amorphous Ta2O5 sandwiched between TiN(001) electrodes, model's 20 Ta atoms bonded to six O in the amorphous Ta2O5 in a stack | PBEsol on r²SCAN geometries (remark: atoms' shifts narrowly missed their lab check; one small model of the interface; the shift's zero is unsure by a few tenths of an eV) | average initial-state Ta 4f chemical shift referenced to the mean peak position in amorphous Ta2O5 between 3 and 5.5 Å from the metal: 0.11 eV | minimum initial-state Ta 4f core-level shift relative to the mean line in amorphous Ta2O5 3 to 5.5 Å from the metal: -0.17 eV | maximum Ta 4f initial-state CLS with respect to the average line position 3–5.5 Å from the metal in a-Ta2O5: 0.62 eV